Computed values

alpha-gallium(III) nitride, substitutional Li on the Ga site, charge +1, spin 3/2, about Cs symmetry, nucleus: Ga with 4 N at 1.93 to 1.96 Å, 1.96 Å from the atom with the most spin, mean of 2 alike / hybrid DFT (HSE06) (remark: a lower, rearranged state exists; the ground state is unsure) / ⁶⁹Ga quadrupole coupling constant 15.2 MHz / asymmetry parameter η 0.10 / Voronoi atomic spin population ρ -0.006 electrons / s-projected spin magnetization within the atom's PAW sphere -0.006 electrons / local p-channel spin population (PAW-sphere projection) -0.010 electrons / d contribution to the site's PAW-sphere spin magnetisation 0.010 electrons
β-gallia, substitutional N on the O site adjacent to a Ga-site vacancy, charge -1, spin 1/2, on the Ga site with 4 O at a mean 1.84 Å and the O site with 3 Ga at a mean 1.87 Å, about C1 symmetry, nucleus: Ga with 3 O at 1.83 to 1.88 Å and 1 N at 1.93 Å, 1.93 Å from the atom with the most spin / DD-PBE0 on HSE06 geometries (remark: this charge is never the stable one) / ⁶⁹Ga quadrupole coupling constant 37.2 MHz / Voronoi atomic spin population ρ 0.005 electrons